Simulation summary

Calculations on Mn2PdS4 (#227) with r²SCAN yield a volume of 17.8 Å³ per atom. Calculations on sulvanite-type copper vanadium telluride (#215) with perturbation theory (r2SCAN) yield an electronic permittivity, as AMSET was given it of 10.7.